Calculated properties

1. reaction Si(OH)F2-OH + HF + H3O⁺ (Si–O cleavage, aq), microsolvated by 3 additional H2O, c(preassociated etchant) = 1 mol/L, associative path: ωB97M-V/C-PCM//B3LYP-D4 (remark: this method missed its lab check) Gibbs energy of the reactant complex relative to the separated reactants (25 °C) 40.8 kJ/mol, Gibbs energy of the first transition state relative to the separated reactants (Si-F forms, 25 °C) 54.9 kJ/mol, Gibbs energy of the first intermediate relative to the separated reactants (adduct, 25 °C) 29.3 kJ/mol, Gibbs energy of the second transition state relative to the separated reactants (H transfer, 25 °C) 31.1 kJ/mol, Gibbs energy of the second intermediate relative to the separated reactants (adduct, 25 °C) 12.8 kJ/mol, Gibbs energy of the third transition state relative to the separated reactants (Si-O breaks, 25 °C) 24.2 kJ/mol
2. Si-O bond-breaking step in wet etching of Al silicate by aqueous HF plus H3O⁺ (cluster model Si(OH)3-OAl(OH)2(H2O)), microsolvated by 3 additional H2O, c(preassociated etchant) = 1 mol/L, associative path: ωB97M-V/C-PCM//B3LYP-D4 (remark: this method missed its lab check; includes the metal's uptake of water; the metal may hold too few waters; forms with a further bridge, which can be much lower, were left out) Gibbs energy of the reactant complex relative to the separated reactants (25 °C) -53.3 kJ/mol, Gibbs energy of the first transition state relative to the separated reactants (Si-F forms, 25 °C) -8.5 kJ/mol, Gibbs energy of the first intermediate relative to the separated reactants (adduct, 25 °C) -12.0 kJ/mol, Gibbs energy of the second transition state relative to the separated reactants (H transfer, 25 °C) 14.3 kJ/mol, Gibbs energy of the second intermediate relative to the separated reactants (adduct, 25 °C) -28.9 kJ/mol, Gibbs energy of the third transition state relative to the separated reactants (Si-O breaks, 25 °C) -16.1 kJ/mol
3. aqueous cleavage of the Si-O bond of Si(OSiH3)F2-OSiH3 (a cluster model of SiO2) by water (helped by acetic acid), 1 M etchant, 3 more waters treated explicitly, associative channel: PBE0-D3(BJ)/SMD//B3LYP-D4 (remark: this method missed its lab check) Gibbs energy of the reactant complex relative to the separated reactants (25 °C) 30.5 kJ/mol, Gibbs energy of the first transition state relative to the separated reactants (Si-O forms, 25 °C) 50.1 kJ/mol, Gibbs energy of the first intermediate relative to the separated reactants (adduct, 25 °C) 27.3 kJ/mol, Gibbs energy of the second transition state relative to the separated reactants (2 H transfers, 25 °C) 41.6 kJ/mol, Gibbs energy of the second intermediate relative to the separated reactants (adduct, 25 °C) 31.2 kJ/mol, Gibbs energy of the third transition state relative to the separated reactants (H transfer, 25 °C) 39.5 kJ/mol
4. Ga–As bond oxidation in Ga(OH)2(H2O)-AsH2 (GaAs cluster model) by aqueous H2O2, 1 M etchant solution, multistep oxidation mechanism, no additional H₂O modeled explicitly: DLPNO-CCSD(T)/CBS//B3LYP-D4 plus ωB97M-V/SMD solvation (remark: this method missed its lab check; includes the metal's uptake of water; the metal may hold too few waters) Gibbs energy of the reactant complex relative to the separated reactants (25 °C) 17.6 kJ/mol, Gibbs energy of the first transition state relative to the separated reactants (Ga-O forms, Ga-O breaks and H transfer, 25 °C) 77.0 kJ/mol, Gibbs energy of the intermediate relative to the separated reactants (with the bond whole and a new group other than water on the metal, 25 °C) 17.4 kJ/mol, Gibbs energy of the second transition state relative to the separated reactants (Ga-O forms, As-O forms, Ga-As breaks, O-O breaks and 2 H transfers, 25 °C) 121.2 kJ/mol, Gibbs energy of the product complex relative to the separated reactants (25 °C) -310.6 kJ/mol
5. the aqueous cleavage of the Si-O bond of Si(OH)3-OSn(OH)3 (a cluster model of a silicate of Sn) by water (helped by H3PO4), 3 further explicit waters, etchant at 1 mol/L, associative path: ωB97M-V/SMD//B3LYP-D4 (remark: this method missed its lab check; includes the metal's uptake of water; the metal may hold too few waters; forms with a further bridge, which can be much lower, were left out) Gibbs energy of the reactant complex relative to the separated reactants (25 °C) -41.1 kJ/mol, Gibbs energy of the first transition state relative to the separated reactants (Si-O forms, 25 °C) 18.2 kJ/mol, Gibbs energy of the first intermediate relative to the separated reactants (adduct, 25 °C) 12.6 kJ/mol, Gibbs energy of the second transition state relative to the separated reactants (H transfer, 25 °C) 17.5 kJ/mol, Gibbs energy of the second intermediate relative to the separated reactants (adduct, 25 °C) 16.2 kJ/mol, Gibbs energy of the third intermediate relative to the separated reactants (adduct, 25 °C) 0.6 kJ/mol
6. reaction of the OH⁻ ion with Si(GeH3)3-H (a cluster model of SiGe) in water that breaks the Si-H bond, 1 M etchant, 3 more waters treated explicitly, associative channel: r2SCAN-D4/SMD//B3LYP-D4 (remark: this method missed its lab check) Gibbs energy of the reactant complex relative to the separated reactants (25 °C) 31.0 kJ/mol, Gibbs energy of the first transition state relative to the separated reactants (Si-O forms, 25 °C) 55.0 kJ/mol, Gibbs energy of the first intermediate relative to the separated reactants (adduct, 25 °C) 30.1 kJ/mol, Gibbs energy of the second transition state relative to the separated reactants (Si-H breaks, 25 °C) 75.0 kJ/mol, Gibbs energy of the second intermediate relative to the separated reactants (with the bond broken and a new group on the center, 25 °C) 53.8 kJ/mol, Gibbs energy of the product complex relative to the separated reactants (25 °C) -61.4 kJ/mol
7. Si(OSiH3)(OH)2–CH3 + F⁻(aq) (Si–C cleavage, low-k OSG cluster model), 1 M etchant, 3 more waters treated explicitly, associative channel: PBE0-D3(BJ)/SMD//B3LYP-D4 (remark: this method missed its lab check) Gibbs energy of the reactant complex relative to the separated reactants (25 °C) 15.4 kJ/mol, Gibbs energy of the first transition state relative to the separated reactants (Si-F forms, 25 °C) 62.7 kJ/mol, Gibbs energy of the intermediate relative to the separated reactants (adduct, 25 °C) 48.0 kJ/mol, Gibbs energy of the second transition state relative to the separated reactants (Si-C breaks and H transfer, 25 °C) 163.1 kJ/mol, Gibbs energy of the product complex relative to the separated reactants (25 °C) -60.0 kJ/mol
8. the aqueous cleavage of the Si-Si bond of SiH2(OH)-SiH2CH3 (a cluster model of carbon-doped silicon) by water, 3 further explicit waters, in pure water, direct path with no adduct: ωB97M-V/SMD//B3LYP-D4 (remark: this method missed its lab check) Gibbs energy of the reactant complex relative to the separated reactants (25 °C) 15.7 kJ/mol, Gibbs energy of the transition state relative to the separated reactants (Si-O forms, Si-Si breaks and 4 H transfers, 25 °C) 130.1 kJ/mol, Gibbs energy of the product complex relative to the separated reactants (25 °C) -92.3 kJ/mol
9. Ge–H cleavage of GeH(GeH3)2-H by HF2⁻ (germanium cluster model, aqueous), 1 further explicit water, etchant at 1 mol/L, direct path with no adduct: ωB97M-V/SMD//B3LYP-D4 (remark: this method missed its lab check; with so few waters the separated reactants lie too high, so the etchant seems too reactive) Gibbs energy of the reactant complex relative to the separated reactants (25 °C) 32.1 kJ/mol, Gibbs energy of the transition state relative to the separated reactants (Ge-F forms, Ge-H breaks and H transfer, 25 °C) 134.6 kJ/mol, Gibbs energy of the product complex relative to the separated reactants (25 °C) 22.8 kJ/mol
10. cleavage of the Si–Si bond in the Si cluster model SiH2(OH)-SiH2SiH3 by aqueous OH⁻, 1 M etchant, 3 more waters treated explicitly, associative channel: DLPNO-CCSD(T)/CBS//B3LYP-D4 plus ωB97M-V/SMD solvation (remark: this method missed its lab check) Gibbs energy of the reactant complex relative to the separated reactants (25 °C) -17.6 kJ/mol, Gibbs energy of the first transition state relative to the separated reactants (Si-O forms, 25 °C) 37.2 kJ/mol, Gibbs energy of the first intermediate relative to the separated reactants (adduct, 25 °C) 16.3 kJ/mol, Gibbs energy of the second intermediate relative to the separated reactants (with the bond broken and a new group on the center, 25 °C) -15.8 kJ/mol, Gibbs energy of the third transition state relative to the separated reactants (H transfer, 25 °C) -4.4 kJ/mol, Gibbs energy of the product complex relative to the separated reactants (25 °C) -102.3 kJ/mol
11. wet-chemical oxidation by aqueous HO2⁻ of the Ge-H bond in GeH(GeH3)2-H (cluster model for germanium), +2 explicit H2O, 1 M etchant, 1-step oxidation: ωB97M-V/C-PCM//B3LYP-D4 (remark: this method missed its lab check) Gibbs energy of the reactant complex relative to the separated reactants (25 °C) 37.8 kJ/mol, Gibbs energy of the product complex relative to the separated reactants (25 °C) -332.8 kJ/mol
12. aqueous-phase Si–O bond scission by H3PO4 + H3O⁺ in the SiO2 model cluster SiF3-OSiH3, microsolvated by 3 additional H2O, c(preassociated etchant) = 1 mol/L, associative path: ωB97M-V/SMD//B3LYP-D4 (remark: this method missed its lab check) Gibbs energy of the reactant complex relative to the separated reactants (25 °C) 23.3 kJ/mol, Gibbs energy of the first transition state relative to the separated reactants (Si-O forms, 25 °C) 33.3 kJ/mol, Gibbs energy of the first intermediate relative to the separated reactants (adduct, 25 °C) 15.1 kJ/mol, Gibbs energy of the second transition state relative to the separated reactants (H transfer, 25 °C) 38.4 kJ/mol, Gibbs energy of the second intermediate relative to the separated reactants (adduct, 25 °C) 36.1 kJ/mol, Gibbs energy of the product complex relative to the separated reactants (25 °C) 26.1 kJ/mol
13. Si-Si oxidation in the SiH2(SiH3)-SiH3 silicon cluster model by H2SO5(aq), microsolvated by 3 additional waters, 1 M etchant with its components preassociated, oxidation in a single step: ωB97M-V/SMD//B3LYP-D4 (remark: this method missed its lab check) Gibbs energy of the reactant complex relative to the separated reactants (25 °C) 31.6 kJ/mol, Gibbs energy of the transition state relative to the separated reactants (2 Si-O bonds form, Si-Si breaks, O-O breaks and 2 H transfers, 25 °C) 135.1 kJ/mol, Gibbs energy of the product complex relative to the separated reactants (25 °C) -470.1 kJ/mol
14. the aqueous cleavage of the Si-O bond of Si(SiH3)3-OH (a cluster model of silicon) by F⁻, 3 further explicit waters, etchant at 1 mol/L, associative path: r2SCAN-D4/SMD//B3LYP-D4 (remark: this method missed its lab check) Gibbs energy of the reactant complex relative to the separated reactants (25 °C) 13.4 kJ/mol, Gibbs energy of the first transition state relative to the separated reactants (Si-F forms, 25 °C) 45.1 kJ/mol, Gibbs energy of the intermediate relative to the separated reactants (adduct, 25 °C) 42.0 kJ/mol, Gibbs energy of the second transition state relative to the separated reactants (Si-O breaks and 2 H transfers, 25 °C) 72.3 kJ/mol, Gibbs energy of the product complex relative to the separated reactants (25 °C) 43.3 kJ/mol
15. cleavage of the B–O bond in the borosilicate glass model cluster B(OH)2-OSi(OH)3 by aqueous H3PO4, 1 M etchant, 3 more waters treated explicitly, associative channel: PBE0-D3(BJ)/SMD//B3LYP-D4 (remark: this method missed its lab check) Gibbs energy of the reactant complex relative to the separated reactants (25 °C) 10.7 kJ/mol, Gibbs energy of the first transition state relative to the separated reactants (B-O forms, 25 °C) 33.4 kJ/mol, Gibbs energy of the intermediate relative to the separated reactants (adduct, 25 °C) 22.6 kJ/mol, Gibbs energy of the second transition state relative to the separated reactants (B-O breaks and H transfer, 25 °C) 45.8 kJ/mol, Gibbs energy of the product complex relative to the separated reactants (25 °C) 20.0 kJ/mol
16. the aqueous cleavage of the Zr-O bond of Zr(OH)3-OSi(OH)3 (a cluster model of a silicate of Zr) by H2O2 (keeping its O-O bond), 3 further explicit waters, etchant at 1 mol/L, a path on which the metal first binds the new group: ωB97M-V/SMD//B3LYP-D4 (remark: this method missed its lab check; includes the metal's uptake of water; the metal may hold too few waters; forms with a further bridge, which can be much lower, were left out) Gibbs energy of the reactant complex relative to the separated reactants (25 °C) -13.2 kJ/mol, Gibbs energy of the first transition state relative to the separated reactants (Zr-O forms, 25 °C) -6.3 kJ/mol, Gibbs energy of the first intermediate relative to the separated reactants (with the bond whole and a new group other than water on the metal, 25 °C) -29.2 kJ/mol, Gibbs energy of the second transition state relative to the separated reactants (3 H transfers, 25 °C) -2.1 kJ/mol, Gibbs energy of the second intermediate relative to the separated reactants (with the bond whole and a new group other than water on the metal, 25 °C) -45.6 kJ/mol, Gibbs energy of the third transition state relative to the separated reactants (Zr-O forms and 2 H transfers, 25 °C) -14.6 kJ/mol
17. the aqueous cleavage of the Si-O bond of SiH-O at a corner of the cage Si4O6, whose other corners bear H (a cluster model of hydrogen silsesquioxane) by water, 3 further explicit waters, in pure water, associative path: ωB97M-V/C-PCM//B3LYP-D4 (remark: this method missed its lab check) Gibbs energy of the reactant complex relative to the separated reactants (25 °C) 31.0 kJ/mol, Gibbs energy of the first intermediate relative to the separated reactants (adduct, 25 °C) 27.7 kJ/mol, Gibbs energy of the second intermediate relative to the separated reactants (adduct, 25 °C) 65.6 kJ/mol, Gibbs energy of the product complex relative to the separated reactants (25 °C) -53.0 kJ/mol
18. the aqueous cleavage of the Si-O bond of SiF3-OSiH3 (a cluster model of SiO2) by HF2⁻ with NH4⁺, 3 further explicit waters, etchant at 1 mol/L, its parts already together, associative path: ωB97M-V/SMD//B3LYP-D4 (remark: this method missed its lab check) Gibbs energy of the reactant complex relative to the separated reactants (25 °C) 18.7 kJ/mol, Gibbs energy of the first transition state relative to the separated reactants (Si-F forms and H transfer, 25 °C) 21.1 kJ/mol, Gibbs energy of the first intermediate relative to the separated reactants (adduct, 25 °C) -19.3 kJ/mol, Gibbs energy of the second transition state relative to the separated reactants (Si-F forms and 3 H transfers, 25 °C) 0.3 kJ/mol, Gibbs energy of the second intermediate relative to the separated reactants (adduct, 25 °C) -39.0 kJ/mol, Gibbs energy of the third transition state relative to the separated reactants (Si-O breaks, 25 °C) -18.6 kJ/mol
19. hydrolysis of the Si-Si bond in Si(OH)3-SiH3 (a cluster model of silicon) in aqueous solution, associative mechanism, in pure water, 2 extra water molecules treated explicitly: PBE0-D3(BJ)/SMD//B3LYP-D4 (remark: this method missed its lab check) Gibbs energy of the reactant complex relative to the separated reactants (25 °C) 10.3 kJ/mol, Gibbs energy of the first intermediate relative to the separated reactants (adduct, 25 °C) 89.4 kJ/mol, Gibbs energy of the second intermediate relative to the separated reactants (adduct, 25 °C) 67.4 kJ/mol, Gibbs energy of the third transition state relative to the separated reactants (Si-Si breaks, 25 °C) 94.1 kJ/mol, Gibbs energy of the product complex relative to the separated reactants (25 °C) -85.0 kJ/mol
20. splitting of the Si–H bond of the silicon-mimicking cluster SiH(SiH3)2-H by a water molecule with NH3 assisting in aqueous media, 1 M etchant, 3 more waters treated explicitly, associative channel: ωB97M-V/SMD//B3LYP-D4 (remark: this method missed its lab check) Gibbs energy of the reactant complex relative to the separated reactants (25 °C) 27.5 kJ/mol, Gibbs energy of the first transition state relative to the separated reactants (Si-O forms and H transfer, 25 °C) 79.5 kJ/mol, Gibbs energy of the intermediate relative to the separated reactants (adduct, 25 °C) 74.7 kJ/mol, Gibbs energy of the second transition state relative to the separated reactants (Si-H breaks and H transfer, 25 °C) 94.4 kJ/mol, Gibbs energy of the product complex relative to the separated reactants (25 °C) -22.7 kJ/mol
21. the aqueous cleavage of the Si-O bond of SiF3-OSiH3 (a cluster model of SiO2) by acid hydrolysis with H3O⁺, 3 further explicit waters, etchant at 1 mol/L, associative path: PBE0-D3(BJ)/SMD//B3LYP-D4 (remark: this method missed its lab check; probably too high, as the hydronium must stay beside the bond) Gibbs energy of the reactant complex relative to the separated reactants (25 °C) 34.8 kJ/mol, Gibbs energy of the first transition state relative to the separated reactants (Si-O forms and H transfer, 25 °C) 57.1 kJ/mol, Gibbs energy of the first intermediate relative to the separated reactants (adduct, 25 °C) 52.4 kJ/mol, Gibbs energy of the second transition state relative to the separated reactants (H transfer, 25 °C) 64.2 kJ/mol, Gibbs energy of the second intermediate relative to the separated reactants (adduct, 25 °C) 59.4 kJ/mol, Gibbs energy of the third transition state relative to the separated reactants (H transfer, 25 °C) 58.5 kJ/mol
22. acid hydrolysis of the Si–Cl bond in SiCl3-Cl by aqueous H3O⁺, 1 M etchant, 3 more waters treated explicitly, associative channel: r2SCAN-D4/SMD//B3LYP-D4 (remark: this method missed its lab check; probably too high, as the hydronium must stay beside the bond) Gibbs energy of the reactant complex relative to the separated reactants (25 °C) 46.2 kJ/mol, Gibbs energy of the first transition state relative to the separated reactants (Si-O forms, 25 °C) 80.3 kJ/mol, Gibbs energy of the intermediate relative to the separated reactants (adduct, 25 °C) 65.9 kJ/mol, Gibbs energy of the second transition state relative to the separated reactants (Si-Cl breaks and 2 H transfers, 25 °C) 72.0 kJ/mol, Gibbs energy of the product complex relative to the separated reactants (25 °C) 16.4 kJ/mol
23. Si-N cleavage reaction in the SiN_x wet etch by aqueous H3PO4 (model cluster SiF3-NH2), 1 M etchant, 3 more waters treated explicitly, associative channel: ωB97M-V/SMD//B3LYP-D4 (remark: this method missed its lab check) Gibbs energy of the reactant complex relative to the separated reactants (25 °C) 30.3 kJ/mol, Gibbs energy of the first intermediate relative to the separated reactants (adduct, 25 °C) 19.4 kJ/mol, Gibbs energy of the second intermediate relative to the separated reactants (adduct, 25 °C) -37.7 kJ/mol, Gibbs energy of the third transition state relative to the separated reactants (Si-O forms, 25 °C) -10.0 kJ/mol, Gibbs energy of the third intermediate relative to the separated reactants (adduct, 25 °C) -57.7 kJ/mol, Gibbs energy of the fourth transition state relative to the separated reactants (Si-N breaks and 4 H transfers, 25 °C) 9.5 kJ/mol
24. the aqueous cleavage of the Si-N bond of Si(OSiH3)2(OH)-NHSiH3 (a cluster model of silicon oxynitride) by F⁻, 3 further explicit waters, etchant at 1 mol/L, associative path: LC-ωPBE-D3(BJ)/SMD//B3LYP-D4 (remark: this method missed its lab check) Gibbs energy of the reactant complex relative to the separated reactants (25 °C) 26.0 kJ/mol, Gibbs energy of the first transition state relative to the separated reactants (Si-F forms, 25 °C) 46.3 kJ/mol, Gibbs energy of the first intermediate relative to the separated reactants (adduct, 25 °C) 33.3 kJ/mol, Gibbs energy of the second transition state relative to the separated reactants (H transfer, 25 °C) 71.3 kJ/mol, Gibbs energy of the second intermediate relative to the separated reactants (adduct, 25 °C) 64.9 kJ/mol, Gibbs energy of the third transition state relative to the separated reactants (H transfer, 25 °C) 65.9 kJ/mol
25. aqueous cleavage of the Si-O bond of Si(CH2SiH3)(OH)2-OSiH3 (a cluster model of a low-k film or a silane's monolayer) by HF2⁻, 1 M etchant, 3 more waters treated explicitly, associative channel: LC-ωPBE-D3(BJ)/SMD//B3LYP-D4 (remark: this method missed its lab check) Gibbs energy of the reactant complex relative to the separated reactants (25 °C) 14.4 kJ/mol, Gibbs energy of the first transition state relative to the separated reactants (Si-F forms and H transfer, 25 °C) 69.0 kJ/mol, Gibbs energy of the first intermediate relative to the separated reactants (adduct, 25 °C) 41.5 kJ/mol, Gibbs energy of the second transition state relative to the separated reactants (3 H transfers, 25 °C) 80.2 kJ/mol, Gibbs energy of the second intermediate relative to the separated reactants (adduct, 25 °C) 48.3 kJ/mol, Gibbs energy of the third transition state relative to the separated reactants (Si-O breaks and H transfer, 25 °C) 64.2 kJ/mol
26. H3O⁺-assisted cleavage of the Si-Si bond in the silicon model cluster SiH(SiH3)2-SiH3 by HF in water, microsolvated by 3 additional H2O, c(preassociated etchant) = 1 mol/L, associative path: LC-ωPBE-D3(BJ)/SMD//B3LYP-D4 (remark: this method missed its lab check) Gibbs energy of the reactant complex relative to the separated reactants (25 °C) 30.1 kJ/mol, Gibbs energy of the first transition state relative to the separated reactants (Si-F forms and 4 H transfers, 25 °C) 143.5 kJ/mol, Gibbs energy of the intermediate relative to the separated reactants (adduct, 25 °C) 148.5 kJ/mol, Gibbs energy of the second transition state relative to the separated reactants (Si-Si breaks and H transfer, 25 °C) 162.4 kJ/mol, Gibbs energy of the product complex relative to the separated reactants (25 °C) -16.7 kJ/mol
27. the aqueous cleavage of the B-N bond of B(OH)2-NHB(NH2)2 (a cluster model of boron nitride) by acid hydrolysis with H3O⁺, 3 further explicit waters, etchant at 1 mol/L, associative path: DLPNO-CCSD(T)/CBS//B3LYP-D4 plus ωB97M-V/SMD solvation (remark: this method missed its lab check) Gibbs energy of the reactant complex relative to the separated reactants (25 °C) -11.6 kJ/mol, Gibbs energy of the first transition state relative to the separated reactants (B-O forms, 25 °C) 37.0 kJ/mol, Gibbs energy of the first intermediate relative to the separated reactants (adduct, 25 °C) 18.4 kJ/mol, Gibbs energy of the second transition state relative to the separated reactants (H transfer, 25 °C) 27.5 kJ/mol, Gibbs energy of the second intermediate relative to the separated reactants (adduct, 25 °C) 17.5 kJ/mol, Gibbs energy of the product complex relative to the separated reactants (25 °C) -30.2 kJ/mol
28. neutral hydrolysis of the Si–C bond of the SiC or SiCO model cluster Si(OH)2F-CH2SiH3 in water, associative mechanism, in pure water, 3 extra water molecules treated explicitly: ωB97M-V/C-PCM//B3LYP-D4 (remark: this method missed its lab check) Gibbs energy of the reactant complex relative to the separated reactants (25 °C) 11.3 kJ/mol, Gibbs energy of the intermediate relative to the separated reactants (adduct, 25 °C) 89.5 kJ/mol, Gibbs energy of the second transition state relative to the separated reactants (Si-C breaks and 3 H transfers, 25 °C) 176.5 kJ/mol, Gibbs energy of the product complex relative to the separated reactants (25 °C) -63.3 kJ/mol
29. Ge–O bond breaking by HF(aq) in the oxide of SiGe modeled as a GeF3-OSiH3 cluster, 1 M etchant, 3 more waters treated explicitly, associative channel: LC-ωPBE-D3(BJ)/SMD//B3LYP-D4 (remark: this method missed its lab check) Gibbs energy of the reactant complex relative to the separated reactants (25 °C) 36.9 kJ/mol, Gibbs energy of the first intermediate relative to the separated reactants (adduct, 25 °C) -12.3 kJ/mol, Gibbs energy of the second transition state relative to the separated reactants (Ge-F forms and H transfer, 25 °C) 2.9 kJ/mol, Gibbs energy of the second intermediate relative to the separated reactants (adduct, 25 °C) -36.0 kJ/mol, Gibbs energy of the third intermediate relative to the separated reactants (adduct, 25 °C) -45.0 kJ/mol, Gibbs energy of the fourth intermediate relative to the separated reactants (adduct, 25 °C) -21.0 kJ/mol
30. the aqueous cleavage of the Si-Si bond of SiH3-SiH3 (a cluster model of silicon) by OH⁻, 3 further explicit waters, etchant at 1 mol/L, associative path: r2SCAN-D4/SMD//B3LYP-D4 (remark: this method missed its lab check) Gibbs energy of the reactant complex relative to the separated reactants (25 °C) 27.9 kJ/mol, Gibbs energy of the first transition state relative to the separated reactants (Si-O forms, 25 °C) 49.5 kJ/mol, Gibbs energy of the first intermediate relative to the separated reactants (adduct, 25 °C) 37.0 kJ/mol, Gibbs energy of the second transition state relative to the separated reactants (Si-Si breaks, 25 °C) 44.5 kJ/mol, Gibbs energy of the second intermediate relative to the separated reactants (with the bond broken and a new group on the center, 25 °C) 26.5 kJ/mol, Gibbs energy of the third transition state relative to the separated reactants (H transfer, 25 °C) 21.6 kJ/mol
31. hydrolysis of the Si-Si bond in SiH2(OH)-SiH(SiH3)2 (a cluster model of silicon) in aqueous solution, extra explicit H2O: 3, medium: pure water, mechanism: direct with no adduct: PBE0-D3(BJ)/SMD//B3LYP-D4 (remark: this method missed its lab check) Gibbs energy of the reactant complex relative to the separated reactants (25 °C) 8.8 kJ/mol, Gibbs energy of the first transition state relative to the separated reactants (Si-O forms, Si-Si breaks and H transfer, 25 °C) 79.3 kJ/mol, Gibbs energy of the intermediate relative to the separated reactants (with the bond broken and a new group on the center, 25 °C) 55.5 kJ/mol, Gibbs energy of the second transition state relative to the separated reactants (H transfer, 25 °C) 57.4 kJ/mol, Gibbs energy of the product complex relative to the separated reactants (25 °C) -59.8 kJ/mol
32. aqueous oxidation of the Si-H bond of Si(OSiH3)(SiH3)2-H (a cluster model of silicon's native oxide) by peracetic acid, with 3 extra water molecules treated explicitly, 1 mol L⁻¹ etchant, oxidation via a multistep mechanism: ωB97M-V/SMD//B3LYP-D4 (remark: this method missed its lab check) Gibbs energy of the reactant complex relative to the separated reactants (25 °C) 25.0 kJ/mol, Gibbs energy of the first transition state relative to the separated reactants (Si-O forms and 2 H transfers, 25 °C) 64.9 kJ/mol, Gibbs energy of the intermediate relative to the separated reactants (adduct, 25 °C) 53.0 kJ/mol, Gibbs energy of the second transition state relative to the separated reactants (H-O forms, Si-H breaks, O-O breaks and H transfer, 25 °C) 106.0 kJ/mol, Gibbs energy of the product complex relative to the separated reactants (25 °C) -418.0 kJ/mol